1. ScTiMn4 (F-43m), Zr substituting for Sc, 1 in 4: DFT (r2SCAN) (remark: doubtful) electronic density of states near the Fermi level (within about 0.4 eV) 0.758 states/eV per atom, degree of spin polarisation around EF 37.05 %, total spin magnetic moment of the cell 14.71 Bohr magnetons, largest on-site spin moment 1.592 Bohr magnetons
2. Ba3Zr2TaO9 (P-3m1), neutral Zr-on-Ba antisite (site 2 of 2), 30-atom cell: revTPSS electronic density of states near the Fermi level (within about 0.4 eV) 0.262 states/eV per atom